According to GGA-PBE, Co2SiGe in Pmc21 (-0.8% uniaxial strain along [100]) has a longest center-to-vertex distance in the Ge coordination polyhedron of 2.678 angstrom and an average lateral strain of 0.257 %.
At the r²SCAN level, ordered Cd0.25Zn0.75S0.5Te0.5 in Cmm2 shows a cell volume per atom of 25.3 Å³/atom.